{"formula": "W3Te5S", "sg": "Cm", "xc": "HSE06", "remark": "doubtful: it includes the strain energy of another functional's geometry", "formation energy referenced to the R3m phases of WS₂ and WTe₂ [meV atom⁻¹]": 14.65}
{"formula": "triclinic S₄Te₂W₃", "sg": "No. 1", "xc": "RPA@r²SCAN", "formation energy referenced to the R3m phases of WS₂ and WTe₂ [meV atom⁻¹]": 23.49}